First-principles data

## C28H18Cl6Cu2N2O16 (#2)
r2SCAN+rVV10 results
nearest-neighbour bond length d(H–O): 0.97 Å
nearest-neighbour bond length d(N–H): 1.04 Å
nearest-neighbour bond length d(H–C): 1.08 Å
nearest-neighbour bond length d(C–O): 1.23 Å
d_NN(C–C): 1.37 Å
nearest-neighbour bond length d(C–Cl): 1.72 Å

## In2Ru2Y5 (#64)
r²SCAN results
Y 4d electron count per atom (filled states): 1.9
occupied Y 4d band center relative to the Fermi level: -1.80 eV
Ru 4d electron count per atom (filled states): 7.5
occupied Ru 4d band center relative to the Fermi level: -2.04 eV
In 5s electron count per atom (filled states): 1.3
occupied In 5s band center relative to the Fermi level: -5.54 eV

## TlKO (#12)
r²SCAN results
elastic modulus c44: 16.3 GPa
elastic modulus c55: 12.0 GPa
elastic modulus c66: 9.0 GPa
elastic modulus c15: 1.6 GPa
elastic modulus c25: -4.8 GPa
elastic modulus c35: -3.7 GPa

## Ga6Pt2Pd (#164)
r²SCAN results
real dielectric function ε_1(633 nm): -14
imaginary dielectric function ε_2(633 nm): 6.3

## AgGaAl2 (P4/mmm)
r²SCAN results
width of the hyperbolic frequency range: 0.00 eV
⟨ε_2^inter⟩ (800–2500 nm): 57

## ScCu3 (R-3m)
r²SCAN results
ε″ (interband, 3 eV): 11
ε″ (interband, 5 eV): 5.9

## PbIn2NpCl8 (P2/m)
r2SCAN+rVV10 results
electron effective mass: 11.00 m0

## Zn2CuIr (#59)
r²SCAN results
abs(C_Q) for Zn: 7.13 MHz
highest ν_NQR(Zn): 2.12 MHz

## GaZnBa (#44)
r²SCAN results
average atomic basin volume of barium from Bader analysis: 28.0 Å3
average atomic basin volume of zinc from Bader analysis: 24.1 Å3
average atomic basin volume of gallium from Bader analysis: 26.8 Å3

## CsGd2Ag3Se5 (Cmcm)
r2SCAN+rVV10 results
nearest-neighbour bond length d(Ag–Se): 2.61 Å
nearest-neighbour bond length d(Gd–Se): 2.87 Å
nearest-neighbour bond length d(Cs–Se): 3.57 Å

## NiNbSrAs2 (#119)
r²SCAN results
ε″ (interband, 0.5 eV): 8.7
ε″ (interband, 0.75 eV): 6.3
ε″ (interband, 1 eV): 9.3
ε″ (interband, 1.25 eV): 13
ε″ (interband, 1.5 eV): 13
ε″ (interband, 2 eV): 12

## Cr2LiK3O8 (#164)
r²SCAN results
volume per atom: 14.7 A^3/atom